Computed values

We ran DD-r²SCANH with spin-orbit coupling on Sr6YRh(BO3)6 (R-3, #148) and found that its Eg^dir − Eg (DD-r2SCANH) is 0.00 eV.

We ran r²SCAN on BiCdO3 (R3, #146) and found that its bulk modulus B0 is 116 GPa.

When Mn2Ti3O8 (C2/m, #12) is calculated with HSE, the magnetic moment is 0.00 Bohr magnetons per atom.

When BaCdPF (P4/nmm, #129) is calculated with DD-RSH-CAM with spin-orbit coupling, the calculated band gap is 2.23 eV.

When Bi5CoFe4O15 (P1, #1) is calculated with r²SCAN, the magnetic moment is 0.00 Bohr magnetons per atom.

When Mn31CrN32 (I4/mmm, #139) is calculated with r²SCAN, the formation energy is -0.59 eV per atom.

We ran r²SCAN, against HSE06's band edges on V_O in MgGaAlO4 (P4122, #91) and found that its depth of the V_O donor level below the conduction band edge is 2.49 eV and its depth ΔE of the deepest defect level from the closer of Ec and Ev is 2.74 eV.

When MnGaSn (I4/mmm, #139) is calculated with r²SCAN, the G is 38 GPa and the Young's modulus E is 96 GPa.

We ran r²SCAN on GdIn (P4/mmm) and found that its lowest antisite pair formation energy is 2.11 eV.

When GdNi2Sn2 (P4/nmm, #129) is calculated with r²SCAN, the mass per unit volume is 8.83 g/cm³, the energy relative to competing phases is -13 meV per atom, the cohesive energy (E_coh) is 4.47 eV per atom and the D(EF) is 0.47 per eV per atom.

We ran HSE on Ba3CdTa2O9 (P-3m1, #164) and found that its calculated Eg (direct) is 5.28 eV and its calculated SOC-corrected band gap is 4.99 eV.

When MgTiTeO6 (P42nm, #102) is calculated with r²SCAN+U, the mass per unit volume is 5.05 g/cm³ and the energy relative to competing phases is -20 meV per atom.

When Fe5Ni6Ge (P4/mmm, #123) is calculated with r²SCAN, the magnetic moment is 1.49 Bohr magnetons per atom.

When Ta2Fe3Ga (P63/mmc, #194) is calculated with r²SCAN, the G is 106 GPa and the Young's modulus E is 268 GPa.

When Pd6SnSbTe (I4mm, #107) is calculated with r²SCAN, the magnetic moment is 0.00 Bohr magnetons per atom.

When Y7ZrNb8O32 (P1, #1) is calculated with r²SCANh (remark: the magnetic order is undecided), the maximum local magnetic moment is 0.41 Bohr magnetons and the saturation magnetic polarisation Js is 0.02 T.

We ran HSE on Ra3MoN4 (Pbca, #61) and found that its calculated Eg (direct) is 2.58 eV.

We ran r²SCAN on RhCu4 (R-3m, #166) and found that its mass per unit volume is 9.82 g/cm³, its energy relative to competing phases is 28 meV per atom, its cohesive energy (E_coh) is 4.18 eV per atom and its D(EF) is 0.49 per eV per atom.

When ScTi15S32 (R-3m, #166) is calculated with r²SCANh, the magnetic moment is 0.00 Bohr magnetons per atom.

When K2HgSnTe4 (I-42m) is calculated with HSE, the magnetic moment is 0.00 Bohr magnetons per atom.

When Ca2Co12Si7 (P-6, #174) is calculated with r²SCAN, the mean atomic volume is 12.4 Å^3/atom.

When Zr6C5O (C2/m, #12) is calculated with r²SCAN, the G is 173 GPa and the Young's modulus E is 414 GPa.

When TiWSi (P-62m, #189) is calculated with r²SCAN, the mass per unit volume is 9.59 g/cm³, the energy relative to competing phases is 97 meV per atom, the cohesive energy (E_coh) is 6.26 eV per atom and the D(EF) is 0.83 per eV per atom.

We ran band alignment in G0W0 (on r²SCAN's bands) on a (103)-oriented surface of SrAu2Se2 (I41/amd, #141) (against: water) and found that its G0W0 driving force for photocatalytic hydrogen evolution at pH 7 is 0.78 eV, its hole driving force for water oxidation (G0W0, pH 7) is 0.81 eV and its lesser of the hydrogen and oxygen evolution margins in neutral water from single-shot GW is 0.78 eV.